Simulation summary

| Formula | Space group | Theory | Chromium orbital moment m_orb for S ∥ c [μ_B] | Selenium orbital moment m_orb for S ∥ c [μ_B] | Chromium orbital moment m_orb for S ∥ a [μ_B] |
|---|---|---|---|---|---|
| CrAgSe2 | P63/mmc | r2SCAN+SOC | 0.010 | 0.006 | -0.009 |